{"compound": "La3OsO7", "space_group": "Cmcm", "method": "DFT-r2SCAN", "C44 [GPa]": 53.0, "C55 [GPa]": 77.0, "C66 [GPa]": 68.5}
{"compound": "C18H14Cl2N2Pd", "space_group": "#15", "method": "r²SCAN+rVV10", "m*_DOS (electrons) [m0]": 7.3, "effective density of states in the conduction band at room temperature [per cm³]": 4.9e+20, "energy separation between the two lowest conduction bands [eV]": 0.00, "hole effective mass [m0]": 19, "effective hole mass for density of states calculations [m0]": 16, "N_v at room temperature [per cm³]": 1.6e+21}